Simulation summary

- an isolated pair of neutral Fe and As atoms, lowest electronic state found, relative to the separate atoms: scalar-relativistic Hartree-Fock (remark: not checked against measurements) interaction energy (0.6 Å apart) 759.4 eV, interaction energy (0.7 Å apart) 455.5 eV, interaction energy (0.8 Å apart) 278.9 eV, interaction energy (0.9 Å apart) 171.7 eV, interaction energy (1 Å apart) 107.7 eV, interaction energy (1.1 Å apart) 67.99 eV
- single gas-phase pair of neutral Zn and Ag atoms, lowest electronic state found, relative to the separated-atom limit: scalar-relativistic Hartree-Fock (remark: not checked against measurements) interaction energy (0.7 Å apart) 639.0 eV, interaction energy (0.8 Å apart) 389.4 eV, interaction energy (0.9 Å apart) 245.9 eV, interaction energy (1 Å apart) 158.2 eV, interaction energy (1.1 Å apart) 103.4 eV, interaction energy (1.2 Å apart) 66.40 eV
- single gas-phase pair of neutral P and Ge atoms, lowest electronic state found, relative to the separated-atom limit: scalar-relativistic PBE0 (remark: not checked against measurements) interaction energy (0.2 Å apart) 9088.3 eV, interaction energy (0.25 Å apart) 5674.6 eV, interaction energy (0.3 Å apart) 3678.5 eV, interaction energy (0.35 Å apart) 2478.7 eV, interaction energy (0.4 Å apart) 1740.8 eV, interaction energy (0.45 Å apart) 1269.3 eV
- single gas-phase pair of neutral Mn and Ir atoms, lowest electronic state found, relative to the separated-atom limit: scalar-relativistic MP2 (remark: not checked against measurements; lacks spin-orbit coupling, which matters here; less sure, as one determinant describes the pair poorly) interaction energy (1.8 Å apart) 1.236 eV
- an isolated pair of neutral Mo and Ru atoms, lowest electronic state found, relative to the separate atoms: scalar-relativistic CCSD(T) (remark: not checked against measurements; less sure, as one determinant describes the pair poorly) interaction energy (1.1 Å apart) 106.5 eV, interaction energy (1.4 Å apart) 18.40 eV, interaction energy (1.5 Å apart) 8.262 eV, interaction energy (1.6 Å apart) 2.352 eV, interaction energy (1.8 Å apart) -2.513 eV, interaction energy (2 Å apart) -3.218 eV
- an isolated pair of neutral N and Cd atoms, lowest electronic state found, relative to the separate atoms: scalar-relativistic Hartree-Fock (remark: not checked against measurements) interaction energy (1.6 Å apart) 5.284 eV, interaction energy (1.8 Å apart) 2.304 eV, interaction energy (2 Å apart) 1.168 eV, interaction energy (2.2 Å apart) 0.742 eV
- single gas-phase pair of neutral Zr and I atoms, lowest electronic state found, relative to the separated-atom limit: scalar-relativistic PBE0 (remark: not checked against measurements) interaction energy (0.8 Å apart) 619.8 eV, interaction energy (0.9 Å apart) 393.8 eV, interaction energy (1 Å apart) 261.5 eV, interaction energy (1.1 Å apart) 177.9 eV, interaction energy (1.2 Å apart) 122.2 eV, interaction energy (1.3 Å apart) 84.43 eV
- single gas-phase pair of neutral Cr and In atoms, lowest electronic state found, relative to the separated-atom limit: scalar-relativistic LDA (remark: not checked against measurements) interaction energy (2 Å apart) 1.070 eV, interaction energy (2.2 Å apart) -0.543 eV, interaction energy (2.4 Å apart) -1.390 eV, interaction energy (2.6 Å apart) -1.698 eV
- an isolated pair of neutral F and Mg atoms, lowest electronic state found, relative to the separate atoms: scalar-relativistic ωB97M-V (remark: not checked against measurements) interaction energy (0.9 Å apart) 46.19 eV, interaction energy (1 Å apart) 26.52 eV, interaction energy (1.1 Å apart) 13.53 eV, interaction energy (1.2 Å apart) 5.611 eV, interaction energy (1.3 Å apart) 0.917 eV, interaction energy (1.4 Å apart) -1.791 eV
- an isolated pair of neutral Li and Nb atoms, lowest electronic state found, relative to the separate atoms: scalar-relativistic ωB97M-V (remark: not checked against measurements) interaction energy (0.1 Å apart) 8467.0 eV, interaction energy (0.125 Å apart) 5850.6 eV, interaction energy (0.15 Å apart) 4232.2 eV, interaction energy (0.2 Å apart) 2460.7 eV, interaction energy (0.25 Å apart) 1593.9 eV, interaction energy (0.3 Å apart) 1101.7 eV
- an isolated pair of neutral Y and Rh atoms, lowest electronic state found, relative to the separate atoms: scalar-relativistic r2SCAN (remark: not checked against measurements) interaction energy (0.7 Å apart) 860.7 eV, interaction energy (0.8 Å apart) 518.4 eV, interaction energy (0.9 Å apart) 307.5 eV, interaction energy (1 Å apart) 182.8 eV, interaction energy (1.1 Å apart) 109.3 eV, interaction energy (1.2 Å apart) 65.05 eV
- single gas-phase pair of neutral Si and K atoms, lowest electronic state found, relative to the separated-atom limit: scalar-relativistic r2SCAN (remark: not checked against measurements) interaction energy (1.6 Å apart) 7.768 eV, interaction energy (1.8 Å apart) 3.864 eV, interaction energy (2 Å apart) 1.869 eV, interaction energy (2.2 Å apart) 0.280 eV, interaction energy (2.4 Å apart) -0.794 eV, interaction energy (2.6 Å apart) -1.394 eV
- an isolated pair of neutral O and P atoms, lowest electronic state found, relative to the separate atoms: scalar-relativistic CCSD(T) (remark: not checked against measurements) interaction energy (0.35 Å apart) 827.4 eV, interaction energy (0.4 Å apart) 585.6 eV, interaction energy (0.45 Å apart) 427.8 eV, interaction energy (0.5 Å apart) 322.1 eV, interaction energy (0.6 Å apart) 197.2 eV, interaction energy (0.7 Å apart) 123.2 eV
- single gas-phase pair of neutral B and Ar atoms, lowest electronic state found, relative to the separated-atom limit: scalar-relativistic r2SCAN (remark: not checked against measurements) interaction energy (2.2 Å apart) 0.420 eV, interaction energy (2.4 Å apart) 0.211 eV, interaction energy (2.6 Å apart) 0.095 eV, interaction energy (2.8 Å apart) 0.034 eV, interaction energy (3 Å apart) 0.005 eV
- single gas-phase pair of neutral Al and Xe atoms, lowest electronic state found, relative to the separated-atom limit: scalar-relativistic Hartree-Fock (remark: not checked against measurements) interaction energy (3.25 Å apart) 0.244 eV, interaction energy (3.5 Å apart) 0.131 eV
- single gas-phase pair of neutral Ca and Tc atoms, lowest electronic state found, relative to the separated-atom limit: scalar-relativistic Hartree-Fock (remark: not checked against measurements) interaction energy (1.2 Å apart) 53.20 eV, interaction energy (1.3 Å apart) 35.74 eV, interaction energy (1.4 Å apart) 24.32 eV, interaction energy (1.5 Å apart) 16.94 eV, interaction energy (1.6 Å apart) 11.95 eV, interaction energy (1.8 Å apart) 6.527 eV
- single gas-phase pair of neutral He and La atoms, lowest electronic state found, relative to the separated-atom limit: scalar-relativistic ωB97M-V (remark: not checked against measurements) interaction energy (1.4 Å apart) 7.038 eV, interaction energy (1.5 Å apart) 4.853 eV, interaction energy (1.6 Å apart) 3.312 eV, interaction energy (1.8 Å apart) 1.514 eV, interaction energy (2 Å apart) 0.705 eV, interaction energy (2.2 Å apart) 0.370 eV
- an isolated pair of neutral Ge and Ta atoms, lowest electronic state found, relative to the separate atoms: scalar-relativistic Hartree-Fock (remark: not checked against measurements; lacks spin-orbit coupling, which matters here) interaction energy (1.6 Å apart) 13.50 eV, interaction energy (1.8 Å apart) 5.155 eV, interaction energy (2 Å apart) 1.484 eV, interaction energy (2.2 Å apart) -0.211 eV
- an isolated pair of neutral Pt and Pb atoms, lowest electronic state found, relative to the separate atoms: scalar-relativistic r2SCAN (remark: not checked against measurements) interaction energy (0.45 Å apart) 8293.5 eV, interaction energy (0.5 Å apart) 5770.8 eV, interaction energy (0.6 Å apart) 3034.7 eV, interaction energy (0.7 Å apart) 1714.9 eV, interaction energy (0.8 Å apart) 1010.3 eV, interaction energy (0.9 Å apart) 616.1 eV
- single gas-phase pair of neutral N and Lu atoms, lowest electronic state found, relative to the separated-atom limit: scalar-relativistic Hartree-Fock (remark: not checked against measurements) interaction energy (0.2 Å apart) 7928.4 eV, interaction energy (0.25 Å apart) 4815.9 eV, interaction energy (0.3 Å apart) 3130.7 eV, interaction energy (0.35 Å apart) 2104.8 eV, interaction energy (0.4 Å apart) 1449.4 eV, interaction energy (0.45 Å apart) 1024.8 eV
- single gas-phase pair of neutral Ni and Br atoms, lowest electronic state found, relative to the separated-atom limit: scalar-relativistic PBE0 (remark: not checked against measurements) interaction energy (0.6 Å apart) 866.6 eV, interaction energy (0.7 Å apart) 504.5 eV, interaction energy (0.8 Å apart) 291.2 eV, interaction energy (0.9 Å apart) 167.4 eV, interaction energy (1 Å apart) 99.35 eV, interaction energy (1.1 Å apart) 60.65 eV
- an isolated pair of neutral C and Os atoms, lowest electronic state found, relative to the separate atoms: scalar-relativistic PBE0 (remark: not checked against measurements) interaction energy (0.5 Å apart) 691.5 eV, interaction energy (0.6 Å apart) 382.4 eV, interaction energy (0.7 Å apart) 216.8 eV
- single gas-phase pair of neutral B and Ir atoms, lowest electronic state found, relative to the separated-atom limit: scalar-relativistic CCSD(T) (remark: not checked against measurements; lacks spin-orbit coupling, which matters here) interaction energy (1.3 Å apart) 2.245 eV, interaction energy (1.4 Å apart) -1.431 eV, interaction energy (1.5 Å apart) -3.481 eV
- an isolated pair of neutral H and Ga atoms, lowest electronic state found, relative to the separate atoms: scalar-relativistic PBE0 (remark: not checked against measurements) interaction energy (0.6 Å apart) 40.07 eV, interaction energy (0.7 Å apart) 24.01 eV, interaction energy (0.8 Å apart) 14.05 eV, interaction energy (0.9 Å apart) 7.702 eV, interaction energy (1 Å apart) 3.613 eV, interaction energy (1.1 Å apart) 0.988 eV
- single gas-phase pair of neutral Al and I atoms, lowest electronic state found, relative to the separated-atom limit: scalar-relativistic ωB97M-V (remark: not checked against measurements) interaction energy (0.6 Å apart) 772.7 eV, interaction energy (0.7 Å apart) 476.2 eV, interaction energy (0.8 Å apart) 293.7 eV, interaction energy (0.9 Å apart) 186.1 eV, interaction energy (1 Å apart) 122.4 eV, interaction energy (1.1 Å apart) 83.12 eV
- single gas-phase pair of neutral Mo and Os atoms, lowest electronic state found, relative to the separated-atom limit: scalar-relativistic Hartree-Fock (remark: not checked against measurements; lacks spin-orbit coupling, which matters here) interaction energy (1.1 Å apart) 140.1 eV, interaction energy (1.2 Å apart) 85.85 eV, interaction energy (1.3 Å apart) 52.26 eV, interaction energy (1.4 Å apart) 31.92 eV, interaction energy (1.5 Å apart) 19.73 eV, interaction energy (1.6 Å apart) 12.44 eV
- single gas-phase pair of neutral H and I atoms, lowest electronic state found, relative to the separated-atom limit: scalar-relativistic CCSD(T) (remark: not checked against measurements) interaction energy (0.6 Å apart) 74.91 eV, interaction energy (0.7 Å apart) 45.32 eV, interaction energy (0.8 Å apart) 26.88 eV, interaction energy (0.9 Å apart) 15.06 eV, interaction energy (1 Å apart) 7.511 eV, interaction energy (1.1 Å apart) 2.747 eV
- single gas-phase pair of neutral Ne and Na atoms, lowest electronic state found, relative to the separated-atom limit: scalar-relativistic LDA (remark: not checked against measurements) interaction energy (0.8 Å apart) 80.96 eV, interaction energy (0.9 Å apart) 54.37 eV, interaction energy (1 Å apart) 33.82 eV, interaction energy (1.1 Å apart) 20.58 eV, interaction energy (1.2 Å apart) 12.48 eV, interaction energy (1.3 Å apart) 7.556 eV
- single gas-phase pair of neutral B and Co atoms, lowest electronic state found, relative to the separated-atom limit: scalar-relativistic Hartree-Fock (remark: not checked against measurements) interaction energy (0.8 Å apart) 52.77 eV, interaction energy (0.9 Å apart) 31.12 eV, interaction energy (1 Å apart) 19.10 eV, interaction energy (1.1 Å apart) 12.28 eV, interaction energy (1.2 Å apart) 8.152 eV, interaction energy (1.3 Å apart) 5.448 eV
- an isolated pair of neutral Sr and Rh atoms, lowest electronic state found, relative to the separate atoms: scalar-relativistic CCSD(T) (remark: not checked against measurements) interaction energy (1.6 Å apart) 7.633 eV
- an isolated pair of neutral Ni and Nb atoms, lowest electronic state found, relative to the separate atoms: scalar-relativistic ωB97M-V (remark: not checked against measurements) interaction energy (0.25 Å apart) 11597.1 eV, interaction energy (0.3 Å apart) 7463.2 eV, interaction energy (0.35 Å apart) 4993.1 eV, interaction energy (0.4 Å apart) 3478.8 eV, interaction energy (0.45 Å apart) 2477.0 eV, interaction energy (0.5 Å apart) 1808.4 eV
- single gas-phase pair of neutral Nb and Ta atoms, lowest electronic state found, relative to the separated-atom limit: scalar-relativistic MP2 (remark: not checked against measurements; lacks spin-orbit coupling, which matters here) interaction energy (1.1 Å apart) 122.9 eV, interaction energy (1.2 Å apart) 72.01 eV, interaction energy (1.3 Å apart) 40.49 eV